First-principles data

Zn4MgS3Se2 (space group No. 44) by r2SCAN meta-GGA -> elastic Debye temperature 317.0 K
Tl2LaNaI6 (space group No. 146) by DFT (PBEsol) -> elastic Debye temperature 77.21 K
CoKO2 (space group No. 194) by r2SCAN meta-GGA -> elastic Debye temperature 634.9 K
EuNiGa6 (space group P4/mmm) by r2SCAN meta-GGA -> elastic Debye temperature 303.8 K
NiTiGe (space group No. 187) by HSE06 hybrid DFT -> elastic Debye temperature 472.0 K
AgCu2Ga (space group No. 123), with the lattice vectors of AuCu2Ag by r2SCAN meta-GGA -> elastic Debye temperature 230.8 K
WV3C4 (space group No. 123) by HSEsol (remark: doubtful) -> elastic Debye temperature 859.4 K
NiPtIr2 (space group No. 25) by MACE-MPA-0 (machine-learned potential) -> elastic Debye temperature 352.5 K
lead zirconate (PbZrO3) (space group No. 11) by r2SCAN meta-GGA -> elastic Debye temperature 329.4 K
Zn2Au2LaCd (space group No. 12), with the lattice vectors of MgLaAu2Zn2 by DFT (PBEsol) -> elastic Debye temperature 195.0 K
AlGa4AgSe8 (space group No. 111) by DFT (PBEsol) -> elastic Debye temperature 226.2 K
SnLa2SrO6 (space group No. 148) by DFT (PBEsol) -> elastic Debye temperature 369.4 K